LDA run on TiAs2 (space group Pnnm), (010) surface, 3.3 Å film (remark: doubtful: it includes the strain energy of another functional's geometry) finished: specific surface energy = 1.15 J/m^2
GGA-PBE run on ScY2AlO6 (space group P-6m2), (11-20) surface, film 7.1 angstroms in thickness finished: specific surface energy = 0.98 J/m^2